Computed values

Within DFT (r2SCAN), an O atom (bonded to 2 In, 1 Ga and 1 Zn at 2.04 to 2.19 Å) in a-InGaZnO₄ (cooling rate 3 K/ps) (quenched, defect-free, sample ID 5) (remark: such values missed their lab check; a learned potential made the glass; the sign means little, as η is near 1) is found to have a nuclear quadrupole coupling constant C_Q of ¹⁷O of -2.66 MHz and an asymmetry parameter η of the electric field gradient tensor of 0.98.